DFT results

crystal & space group & functional & lattice contribution to the thermal conductivity along a at 300 K (Boltzmann transport, r2SCAN functional) [W/(m K)] & κ_lat,b (300 K, BTE, r2SCAN) [W/(m K)] & κL along c at 300 K (r2SCAN-BTE) [W/(m K)] & phonon mean free path at 50% cumulative lattice thermal conductivity at 300 K (BTE, r2SCAN) [nm] & κL (avg., isotopically pure, 300 K, r2SCAN-BTE) [W/(m K)] & four-phonon (4ph) share of scattering among the phonons responsible for heat transport at 300 K from the Peierls–Boltzmann equation in r2SCAN [%] \\
\hline
delafossite copper indium oxide & R-3m & DFT-r2SCAN & 26.56 & 26.56 & 37.50 & 150.7 & 30.96 & 9.2 \\